Computed values

Within r2SCAN ΔSCF on r2SCAN+rVV10 geometries, a surface Ti atom (bonded to 2 H and 9 Ti, and to C and N of the adsorbate; 0.3 Å above the adsorbate-free surface's top heavy atom; one of 2 alike) beside reacted SiMe3(NHSiMe3) (split into C6H12NSi2 (on Ti) and 7 × H (on Ti)) on clean (0001) surface of titanium (areal coverage of 0.84 per square nanometer) (remark: its lab check passed, but had no case like this; other products may be lower) is found to have a binding energy of the Ti 2p3/2 photoemission line (zero at the Fermi level, calibrated using one measured line) of 454.10 eV, an E$_B$(Ti 2p3/2) − E$_B$(substrate Ti 2p3/2) of 0.38 eV, an initial-state contribution to the Ti 2p3/2 core-level shift relative to the substrate peak of 0.48 eV and a Ti 2p3/2 XPS shift due to final-state effects, measured from the substrate's own peak of -0.10 eV.